crystal  space group  case  functional  remark  result
TaOsTe4  Pmn21  r2SCAN structure, axes a < b < c  DFT-PBEsol  without dispersion, so weakly bound layers or chains may lie too far apart  ballistic-limit conductance per cross-sectional area, current crossing the (001) plane 0.0455 ×10¹⁵ S/m²; ballistic-limit conductance per cross-sectional area, current crossing the (100) plane 0.188 ×10¹⁵ S/m²; ballistic-limit conductance per cross-sectional area, current crossing the (010) plane 0.0817 ×10¹⁵ S/m²; ballistic-limit conductance per cross-sectional area, current crossing the (110) plane 0.181 ×10¹⁵ S/m²; ballistic-limit conductance per cross-sectional area, current crossing the (101) plane 0.182 ×10¹⁵ S/m²; ballistic-limit conductance per cross-sectional area, current crossing the (011) plane 0.0716 ×10¹⁵ S/m²
B2 PdCu  -  -  DFT-PBEsol  not checked against measurements  ballistic-limit conductance per cross-sectional area, current crossing the (001) plane 0.929 ×10¹⁵ S/m²; ballistic-limit conductance per cross-sectional area, current crossing the (110) plane 0.823 ×10¹⁵ S/m²; ballistic-limit conductance per cross-sectional area, current crossing the (111) plane 0.864 ×10¹⁵ S/m²; direction-averaged specific Sharvin conductance 0.868 ×10¹⁵ S/m²
Li₂AgGe  R3̄m, rhombohedral  relaxed using the r2SCAN functional  DFT-PBEsol  -  ballistic-limit conductance per cross-sectional area, current crossing the (0001) plane 0.185 ×10¹⁵ S/m²; ballistic-limit conductance per cross-sectional area, current crossing the (101̄0) plane 0.400 ×10¹⁵ S/m²; ballistic-limit conductance per cross-sectional area, current crossing the (112̄0) plane 0.392 ×10¹⁵ S/m²; ballistic-limit conductance per cross-sectional area, current crossing the (101̄1) plane 0.399 ×10¹⁵ S/m²
La₅Ni₂Al₃  Cmcm, orthorhombic  r2SCAN-optimized geometry with lattice parameters b < c < a  LAK  -  ballistic-limit conductance per cross-sectional area, current crossing the (111) plane 0.253 ×10¹⁵ S/m²